Computed values

Crystal & Case & Functional & EA [eV] \\
\hline
ZrHfN$_{2}$Br$_{2}$ & two-dimensional crystal & PBE & 4.5 \\